Computed values

With scalar-relativistic r²SCAN, we obtain for a single gas-phase pair of neutral B and Tl atoms (classical trajectories on the repulsive branch of the lowest potential curve found, Tl impinging on stationary B, laboratory impact energy) (remark: not checked against measurements) a nuclear stopping power per unit atomic number density at 1991 eV of 534 eV Å², a nuclear stopping power per unit atomic number density at 5972 eV of 928 eV Å², a nuclear stopping power per unit atomic number density at 19907 eV of 1500 eV Å² and a nuclear stopping power per unit atomic number density at 59720 eV of 2020 eV Å².